Calculated properties

According to HISS, an Sb atom on the Si site of a Si dangling bond backed by three N, near the interface of Si3N4 on the polar faces of GaN (5.1 Å into amorphous Si3N4 from interface 2 (N face, (000-1), of GaN)) (remark: one site in one model; not checked against measurements) has a passivation reaction energy (negative if exothermic) exchanging atoms with rhombohedral Sb and Si (Fermi level at mid-gap of GaN) of 1.69 eV.
At the hybrid DFT (HSE06) level, a Si dangling bond (backed by three Si) with Sb in place of the Si near the interface of HfO2 on Si(001) (0.6 Å into the Si from interface 1, the upper (001) face of Si against HfO2) (remark: one site in one model; not checked against measurements) shows a passivation reaction energy (negative if exothermic) exchanging atoms with rhombohedral Sb and Si (Fermi level at mid-gap of Si) of -0.99 eV.
According to hybrid DFT (HSE06), a near-interface Si dangling-bond defect in Al2O3/Si(001) (three Si neighbors) after substitution of Sb for the undercoordinated atom (top interface Al2O3/Si(001), no. 1, 0.9 Å on the Si side) (remark: one site in one model; not checked against measurements) has a passivation reaction energy (negative if exothermic) exchanging atoms with rhombohedral Sb and Si (Fermi level at mid-gap of Si) of -0.64 eV.
According to DFT (r2SCAN), a Si dangling bond (backed by three N) with Sb in place of the Si near the interface of Si3N4 on the polar faces of Al0.25Ga0.75N (5.1 Å into the amorphous Si3N4 from interface 2, the N face, (000-1), of Al0.25Ga0.75N against Si3N4) (remark: one site in one model; its depth differs with its charge; not checked against measurements) has a passivation reaction energy (negative if exothermic) exchanging atoms with rhombohedral Sb and Si (Fermi level at mid-gap of Al0.25Ga0.75N) of 1.40 eV.